Simulation summary

Calculations on a neutral Sc monovacancy (VSc) in ScHfZr$_2$ (P4/mmm) (pure-element reservoirs, 32-atom supercell) with PBEsol yield a formation energy of 2.31 eV.